Computed values

Crystal  Symmetry  System  Functional  Result
rhombohedral Hg2Zn3S4Se  R3m  -  r2SCAN  formation energy per atom -0.64 eV/atom
tetragonal TaIrAuNi  I-4m2  -  PBEsol  electronic density of states near the Fermi level (within about 0.2 eV) 0.437 states/eV per atom; Fermi-surface average of vF 4.617 10⁵ m/s; G_VRH 112.5 GPa; Young's modulus E in the Hill approximation 296.2 GPa; elastic stiffness c11 357.1 GPa; elastic stiffness c12 236.2 GPa
trigonal Cs2La2SSe3  P3m1  -  PBEsol  directionally averaged hole effective mass (harmonic mean) 0.868 m_0; G_VRH 19.05 GPa; Young's modulus E in the Hill approximation 48.49 GPa; elastic stiffness c11 61.74 GPa; elastic stiffness c12 24.03 GPa
orthorhombic Y2CoRu3P4  C222  +2% biaxial strain in (001), no Poisson relaxation  PBEsol+DMFT  largest local d moment surviving at long times in the paramagnet 0.396 μ_B; instantaneous d-shell moment (maximum over sites) 1.451 μ_B; quasiparticle mass renormalisation 1.392